crystal	functional	remark	result
AgTaO3/SrZrO3 heterojunction (substrate: NdScO3(001))	a dielectric-dependent hybrid + SOC	this method failed a lab check: barrier for electrons	conduction band discontinuity ΔEc (positive if higher in SrZrO3) 1.55 eV
β-Ga2O3/β-AlxIn1−xGaO3 (x = 0.5) heterojunction (substrate: β-Ga2O3(010))	a dielectric-dependent hybrid + SOC	-	conduction band discontinuity ΔEc (positive if higher in β-Al0.5In0.5GaO3) -0.108 eV; computed energy gap of β-Ga2O3 5.04 eV; computed energy gap of β-Al0.5In0.5GaO3 4.69 eV
In0.625Ga0.375As/Al0.5625Ga0.4375As on In0.125Al0.875As(001)	HSE06 + SOC	-	conduction band discontinuity ΔEc (positive if higher in Al0.5625Ga0.4375As) 0.828 eV; valence band discontinuity ΔEv (positive if higher in In0.625Ga0.375As) 0.450 eV; computed energy gap of In0.625Ga0.375As 0.583 eV; computed energy gap of Al0.5625Ga0.4375As 1.86 eV
In0.75Ga0.25As/GaAs0.1875Sb0.8125 on AlAs0.25Sb0.75(001)	HSE06 + SOC	-	conduction band discontinuity ΔEc (positive if higher in GaAs0.1875Sb0.8125) 0.672 eV; valence band discontinuity ΔEv (positive if higher in In0.75Ga0.25As) -0.476 eV; computed energy gap of In0.75Ga0.25As 0.319 eV; computed energy gap of GaAs0.1875Sb0.8125 0.515 eV